formula & symmetry & case & theory & remark & result \\
\hline
GaBP$_2$ & P-4m2 & ε$_{biax}$ = -1% in the (001) plane & DFT-PBEsol & - & V/N 15.2 Å³/atom \\
CdMgS$_2$ & P3m1 & +3% strain along [0001], no Poisson relaxation & PET-OMAD-S+D3(BJ) (machine-learned potential) & - & strain-induced change in total energy 5.732 meV/atom; σ$_{uniaxial}$ (tensile > 0) 2.668 GPa \\
GaInN2 & I-42d & - & PET-OMAD-S (machine-learned potential) & - & formation energy from the elements -0.29 eV/atom \\
NbHfC$_2$ & P-3m1 & - & DFT-PBEsol & - & formation energy from the elements -0.34 eV/atom \\
In2Si2O7 & C2/m & - & HSEsol & - & theoretical VBM–CBM gap 4.59 eV \\
Mo$_2$WTa & P2/m & - & optB88-vdW & - & V/N 16.4 Å³/atom \\
InNaO$_2$ & R-3m & +1% strain along [0001], no Poisson relaxation & mBJ & doubtful & hole eff. mass (directional harmonic avg.) 1.860 m₀ \\
TaRhAl2 & P4/mmm & - & DFT-PBEsol & - & lowest ω$_{opt}$(Γ) (< 0 if imaginary) 102.1 cm-1; phonon-limited basal-plane resistivity at 300 K 15.09 μΩ cm; e-ph resistivity at 300 K (I ∥ c) 27.70 μΩ cm; λ$_e$-ph 0.430; 300 K electron mean free path 6.824 nm \\